First-principles data

cubic boron arsenide, Fe_i, charge +1, 3 unpaired electrons, no free-carrier scattering, 1e20 defects/cm³
functional: r2SCAN + T-matrix and Boltzmann transport
remark: this method missed its lab check on dopants that give free carriers; leaves out scattering by the defect's spin or reorientation; rough, as its electronic state depends on the k-points
lattice thermal conductivity at 200 K: 198 W/(m K)
lattice thermal conductivity at 400 K: 113 W/(m K)
lattice thermal conductivity at 600 K: 87.7 W/(m K)

cubic zinc(II) selenide, H_Se, charge +1, H relaxed off the site, no free-carrier scattering, 1e20 defects/cm³
functional: HSE06 (partly with r2SCAN force constants) + T-matrix and Boltzmann transport
remark: the same calculation in r2SCAN missed its lab check on dopants that give free carriers; the defect's scattering is probably a little low
lattice thermal conductivity at 200 K: 12.6 W/(m K)
lattice thermal conductivity at 400 K: 7.58 W/(m K)
lattice thermal conductivity at 600 K: 5.35 W/(m K)

4H-silicon carbide, Cr_C, 4H polytype, quasi-cubic (k) C site, neutral, 2 unpaired electrons, Cr relaxed off the site, like an interstitial beside a vacancy, 1e20 defects/cm³, averaged over directions
functional: PBEsol (partly with r2SCAN force constants) + T-matrix and Boltzmann transport
remark: the same calculation in r2SCAN missed its lab check; leaves out scattering by the defect's spin or reorientation; from a small supercell, whose images affect the defect strongly
lattice thermal conductivity at 200 K: 247 W/(m K)
lattice thermal conductivity at 400 K: 110 W/(m K)
lattice thermal conductivity at 600 K: 76.4 W/(m K)

bixbyite indium(III) oxide, P_O, charge +3, P relaxed off the site, like an interstitial beside a vacancy, no free-carrier scattering, 1e20 defects/cm³
functional: HSE06 (partly with r2SCAN force constants) + T-matrix and Boltzmann transport
remark: the same calculation in r2SCAN missed its lab check on dopants that give free carriers; the defect's scattering is probably a little low
lattice thermal conductivity at 200 K: 10.8 W/(m K)
lattice thermal conductivity at 400 K: 6.22 W/(m K)
lattice thermal conductivity at 600 K: 4.68 W/(m K)

indium gallium zinc oxide (ZnInGaO4) [#160], Ce_In, ordered model, charge +1, no free-carrier scattering, 1e20 defects/cm³, averaged over directions
functional: r2SCAN + T-matrix and Boltzmann transport
remark: this method missed its lab check on dopants that give free carriers; the defect's scattering is probably a little low; the real, disordered material conducts heat much less well
lattice thermal conductivity at 200 K: 37.1 W/(m K)
lattice thermal conductivity at 400 K: 15.8 W/(m K)
lattice thermal conductivity at 600 K: 10.0 W/(m K)

C [Fd-3m], interstitial Fe, charge +2, no free-carrier scattering, 1e20 defects/cm³
functional: PBEsol (partly with r2SCAN force constants) + T-matrix and Boltzmann transport
remark: the same calculation in r2SCAN missed its lab check on dopants that give free carriers; from a small supercell, whose images affect the defect strongly
lattice thermal conductivity at 200 K: 586 W/(m K)
lattice thermal conductivity at 400 K: 311 W/(m K)
lattice thermal conductivity at 600 K: 287 W/(m K)

diamond cubic silicon [#227], Rh_Si, neutral, 1 unpaired electron, 1e20 defects/cm³
functional: HSE06 (partly with r2SCAN force constants) + T-matrix and Boltzmann transport
remark: the same calculation in r2SCAN missed its lab check; leaves out scattering by the defect's spin or reorientation; rough, as its electronic state depends on the k-points
lattice thermal conductivity at 200 K: 50.6 W/(m K)
lattice thermal conductivity at 400 K: 36.4 W/(m K)
lattice thermal conductivity at 600 K: 28.5 W/(m K)

diamond-cubic germanium, Ir_Ge, charge -1, no free-carrier scattering, 1e20 defects/cm³
functional: PBEsol (partly with r2SCAN force constants) + T-matrix and Boltzmann transport
remark: the same calculation in r2SCAN missed its lab check on dopants that give free carriers; rough, as its electronic state depends on the k-points; the host's gap nearly or wholly closes in this functional; the force constants are rough; sensitive to a small gap between the defect's levels
lattice thermal conductivity at 200 K: 20.3 W/(m K)
lattice thermal conductivity at 400 K: 13.7 W/(m K)
lattice thermal conductivity at 600 K: 10.4 W/(m K)

zinc-blende boron phosphide, Ni_B, charge +1, no free-carrier scattering, 1e20 defects/cm³
functional: r2SCAN + T-matrix and Boltzmann transport
remark: this method missed its lab check on dopants that give free carriers; rough, as its electronic state depends on the k-points
lattice thermal conductivity at 200 K: 163 W/(m K)
lattice thermal conductivity at 400 K: 86.9 W/(m K)
lattice thermal conductivity at 600 K: 65.4 W/(m K)

wurtzite gallium(III) nitride, Al_i, charge +1, no free-carrier scattering, 1e20 defects/cm³, averaged over directions
functional: r2SCAN + T-matrix and Boltzmann transport
remark: this method missed its lab check on dopants that give free carriers; the defect's scattering is probably a little low
lattice thermal conductivity at 200 K: 118 W/(m K)
lattice thermal conductivity at 400 K: 69.2 W/(m K)
lattice thermal conductivity at 600 K: 52.1 W/(m K)

zinc-blende Ge0.5Si0.5, Co_Ge, ordered model, neutral, 1 unpaired electron, 1e20 defects/cm³
functional: HSE06 (partly with r2SCAN force constants) + T-matrix and Boltzmann transport
remark: the same calculation in r2SCAN missed its lab check; leaves out scattering by the defect's spin or reorientation; rough, as its electronic state depends on the k-points; the real, disordered material conducts heat much less well
lattice thermal conductivity at 200 K: 41.4 W/(m K)
lattice thermal conductivity at 400 K: 28.2 W/(m K)
lattice thermal conductivity at 600 K: 22.6 W/(m K)

zinc-blende indium(III) arsenide [#216], vanadium incorporated on the In sublattice, neutral, 2 unpaired electrons, 1e20 defects/cm³
functional: r2SCAN + T-matrix and Boltzmann transport
remark: this method missed its lab check; leaves out scattering by the defect's spin or reorientation; the host's gap nearly or wholly closes in this functional
lattice thermal conductivity at 200 K: 26.7 W/(m K)
lattice thermal conductivity at 400 K: 13.5 W/(m K)
lattice thermal conductivity at 600 K: 8.65 W/(m K)

zinc telluride (ZnTe) [#216], Ge_Te, charge -2, no free-carrier scattering, 1e20 defects/cm³
functional: HSE06 (partly with r2SCAN force constants) + T-matrix and Boltzmann transport
remark: the same calculation in r2SCAN missed its lab check on dopants that give free carriers; the defect's scattering is probably a little low; the change in the bonds probably reaches beyond the atoms calculated
lattice thermal conductivity at 200 K: 21.3 W/(m K)
lattice thermal conductivity at 400 K: 10.7 W/(m K)
lattice thermal conductivity at 600 K: 6.75 W/(m K)

wurtzite zinc(II) oxide, N_i, charge +1, 2 unpaired electrons, no free-carrier scattering, 1e20 defects/cm³, averaged over directions
functional: PBEsol (partly with r2SCAN force constants) + T-matrix and Boltzmann transport
remark: the same calculation in r2SCAN missed its lab check on dopants that give free carriers; the defect's scattering is probably a little low; leaves out scattering by the defect's spin or reorientation; from a small supercell, whose images affect the defect strongly
lattice thermal conductivity at 200 K: 54.6 W/(m K)
lattice thermal conductivity at 400 K: 25.9 W/(m K)
lattice thermal conductivity at 600 K: 16.4 W/(m K)

wurtzite AlN [P63mc], interstitial Co, charge +1, 2 unpaired electrons, no free-carrier scattering, 1e20 defects/cm³, averaged over directions
functional: HSE06 (partly with r2SCAN force constants) + T-matrix and Boltzmann transport
remark: the same calculation in r2SCAN missed its lab check on dopants that give free carriers; the defect's scattering is probably a little low; leaves out scattering by the defect's spin or reorientation
lattice thermal conductivity at 200 K: 231 W/(m K)
lattice thermal conductivity at 400 K: 121 W/(m K)
lattice thermal conductivity at 600 K: 85.0 W/(m K)